First-principles data

Q: What does r2SCAN meta-GGA give for KZnB3O6 (P-1) (at 300 K)?
A: The % of heat-carrying phonon scattering from 4ph processes is 7 and the coherence contribution to lattice thermal conductivity in percent is 12.

Q: What does r2SCAN+rVV10 give for the 119Sn Mössbauer spectrum of In4SnTe3 (I4/mcm)?
A: The nuclear quadrupole splitting of Sn is 0.28 mm/s, the electric field gradient Vzz at Sn is -3.39 ×10²¹ V/m² and the EFG asymmetry (Sn) is 0.00.

Task: estimate the r2SCAN meta-GGA result for VFe4Ir (C2/m).
Answer: magnitude of the Ir quadrupole coupling constant 75.0 MHz and max. NQR freq. (Ir) 41.6 MHz

Q: What does r2SCAN meta-GGA give for PdP3 (palladium triphosphide) (Im-3)?
A: The lowest plasmon energy is 19.00 eV.

Q: What does HSE06 with spin–orbit coupling give for electrons in NaBa4B3N6 (Im-3m)?
A: The (PF/τ)_max (600 K) is 35 ×10¹⁰ W/(m K² s) and the (PF/τ)_max (900 K) is 64 ×10¹⁰ W/(m K² s).

Task: estimate the r2SCAN with spin–orbit coupling result for Ni2Pd (Pnma).
Answer: magnetic anisotropy energy density 0.77 MJ/m³ and magnetocrystalline anisotropy (MCA) 0.088 meV per magnetic atom

Task: estimate the HSE06 with spin–orbit coupling result for electrons in LaY3(BO3)4 (R32).
Answer: S (900 K, doping 1e+18 cm⁻³) -587 μV K⁻¹, S (900 K, doping 1e+19 cm⁻³) -390 μV K⁻¹, S (900 K, doping 1e+20 cm⁻³) -209 μV K⁻¹ and S (900 K, doping 1e+21 cm⁻³) -101 μV K⁻¹

Task: estimate the r2SCAN+rVV10 result for Ba4PtN (C2/m).
Answer: DOS at EF 0.48 per eV per atom

Task: estimate the r2SCAN with spin–orbit coupling result for K2MnCr2Se6 (C2/m).
Answer: Mn orbital moment for magnetization along [0.36 0 1] 0.029 μ_B, Cr orbital moment for magnetization along [0.36 0 1] 0.003 μ_B, orbital magnetic moment of manganese with spins along the b axis 0.026 μ_B and orbital magnetic moment of chromium with spins along the b axis -0.002 μ_B

Task: estimate the r2SCAN meta-GGA result for amorphous Ti0.8Ta0.2O2.1 on Si (remark: a learned potential made the glass; this method failed its lab check).
Answer: volumetric mass density of the gate dielectric 3.971 g/cc and insulator ε∞ 4.258

Task: estimate the r2SCAN+rVV10 and r2SCAN result for ordered Cd0.75Zn0.25Te (I-42m).
Answer: polaronic hole mass 0.63 m0

Q: What does r2SCAN meta-GGA give for CrRuO4 (I41md)?
A: The magnetic ordering (Curie) temperature is 254 K.

Q: What does r2SCAN+rVV10 with HSE06 band edges give for Ho on K's site in Rb2K2OI2 (I4/mmm) (remark: further charges may be stable; 4f levels left out)?
A: The E_CBM - E(+/0) is 0.15 eV.

Task: estimate the r2SCAN+rVV10 result for AgCuPSe4 (I-4).
Answer: square root of the c-axis mean-square displacement (MSD) of Se at 298 K 0.162 Å and root-mean-square displacement of selenium perpendicular to the c axis at 298 K 0.142 Å

Q: What does r2SCAN meta-GGA give for an AlHf/amorphous SiO2 gate stack (remark: a learned potential made the glass)?
A: The unrelaxed W_sep is 1.578 J/m^2.

Q: What does r2SCAN meta-GGA give for Rb2K6Au2O (P-31m)?
A: The electric field gradient Vzz at Au is -5.39 ×10²¹ V/m², the EFG asymmetry (Au) is 0.00, the magnitude of the Au quadrupole coupling constant is 71.3 MHz and the max. NQR freq. (Au) is 35.7 MHz.

Task: estimate the r2SCAN meta-GGA result for TlAg2AuF8 (P-1).
Answer: magnitude of the Au quadrupole coupling constant 154 MHz and max. NQR freq. (Au) 78.0 MHz

Q: What does r2SCAN meta-GGA give for the 197Au Mössbauer spectrum of SrAu2Zn (R-3m)?
A: The nuclear quadrupole splitting of Au is 2.20 mm/s, the electric field gradient Vzz at Au is 20.7 ×10²¹ V/m² and the EFG asymmetry (Au) is 0.00.

Task: estimate the r2SCAN+rVV10 with HSE06 band edges result for hexagonal CaAgAs(10-10) covered by cubic CoSi(100) (remark: this method failed a lab check: a barrier's change between two metals on one substrate).
Answer: Schottky barrier height for electrons 0.12 eV and Schottky barrier height for holes -0.06 eV

Q: What does r2SCAN meta-GGA give for Sr2YbReO6 (Fm-3m)?
A: The Sr 4d partial density of states at the Fermi level per eV per Sr atom is 0.061, the Yb 5d partial density of states at the Fermi level per eV per Yb atom is 0.061, the Yb 4f partial density of states at the Fermi level per eV per Yb atom is 2.33, the Re 5d partial density of states at the Fermi level per eV per Re atom is 1.49 and the O 2p partial density of states at the Fermi level per eV per O atom is 0.17.

Task: estimate the r2SCAN meta-GGA result for Sr6Au2N3Cl (P-3m1).
Answer: electric field gradient Vzz at Au 9.83 ×10²¹ V/m², EFG asymmetry (Au) 0.00, magnitude of the Au quadrupole coupling constant 130 MHz and max. NQR freq. (Au) 65.0 MHz

Task: estimate the r2SCAN with HSE06 band edges result for Ti_i in tetragonal barium titanium oxide (at the allowed chemical potentials that minimize its formation energy) (remark: further charges may be stable; By its imaginary polar vibration the perfect crystal would distort at 0 K, and these numbers are for the undistorted form).
Answer: formation energy in the +4 charge state with the Fermi level at the valence band maximum -8.40 eV and formation energy in the +3 charge state with the Fermi level at the valence band maximum -5.92 eV

Task: estimate the DD-RSH-CAM result for F_O in Ba2Ti4O9F2 (C2/m) (Wyckoff position 4i (0.12, 0, 0.35)) (remark: further charges may be stable).
Answer: E_CBM - E(+/0) 1.35 eV

Q: What does HSE06 with spin–orbit coupling give for holes in As8Te9 (R-3m)?
A: The S (900 K, doping 1e+19 cm⁻³) is -36 μV K⁻¹.